{"formula": "H3O⁺-mediated hydrolytic rupture of the Hf–N bond of the oxidized hafnium nitride surface model HfF3-NHHf(OH)3 in aqueous acid", "case": "explicit solvation by 3 extra waters, 1 molar etchant, hydrolytic mechanism", "xc": "PBE0-D3(BJ)/SMD//B3LYP-D4", "remark": "this method missed its lab check; includes the metal's uptake of water; the metal may hold too few waters; forms with a further bridge, which can be much lower, were left out", "complexation free energy at 25 °C (reactant complex minus separated reactants) [kJ/mol]": -185.6, "transition-state Gibbs energy with respect to the separated reactants (Hf–N scission, 25 °C) [kJ/mol]": -115.5, "free energy of the product complex with respect to the isolated reactants at 25 °C [kJ/mol]": -233.2}
{"formula": "aqueous oxidation of the Si-Si bond of SiH(OSiH3)2-SiH3 (a cluster model of silicon's native oxide) by H2SO5", "case": "microsolvated by 3 additional waters, 1 M etchant with its components preassociated, oxidation in a single step", "xc": "PBE0-D3(BJ)/SMD//B3LYP-D4", "remark": "this method missed its lab check", "complexation free energy at 25 °C (reactant complex minus separated reactants) [kJ/mol]": 25.3, "GTS − G_reactants (separated reactants) for making 2 Si-O bonds, breaking Si-Si and O-O and transferring 2 H, at 25 °C [kJ/mol]": 94.4, "free energy of the product complex with respect to the isolated reactants at 25 °C [kJ/mol]": -502.3}
{"formula": "Si-H bond scission in SiH2(SiH3)-H by OH⁻ and N(CH3)4⁺ in aqueous solution (model of silicon)", "case": "associative mechanism, 3 additional explicit waters, preformed etchant complex at 1 mol/L", "xc": "r²SCAN-D4/SMD//B3LYP-D4", "remark": "this method missed its lab check", "complexation free energy at 25 °C (reactant complex minus separated reactants) [kJ/mol]": 28.7, "Gibbs free energy change at 25 °C from the separated reactants to transition state 1 (Si-O bond-forming step) [kJ/mol]": 46.8, "ΔG(INT) vs. separated reactants (adduct, 25 °C) [kJ/mol]": 33.5, "ΔG(TS2, Si–H cleavage + H transfer) vs. separated reactants at 25 °C [kJ/mol]": 53.8, "free energy of the product complex with respect to the isolated reactants at 25 °C [kJ/mol]": -62.6}
{"formula": "the aqueous cleavage of the Si-C bond of SiF3-CH2SiH3 (a cluster model of SiC or SiCO) by H3PO4", "case": "3 further explicit waters, etchant at 1 mol/L, associative path", "xc": "LC-ωPBE-D3(BJ)/SMD//B3LYP-D4", "remark": "this method missed its lab check", "complexation free energy at 25 °C (reactant complex minus separated reactants) [kJ/mol]": 31.5, "Gibbs energy of the first transition state relative to the separated reactants (2 Si-O bonds form, 25 °C) [kJ/mol]": 82.4, "ΔG(INT) vs. separated reactants (adduct, 25 °C) [kJ/mol]": 55.6, "Gibbs free energy of TS2 (Si–C bond cleavage with H transfer) relative to the separated reactants at 25 °C [kJ/mol]": 147.0, "free energy of the product complex with respect to the isolated reactants at 25 °C [kJ/mol]": -58.2}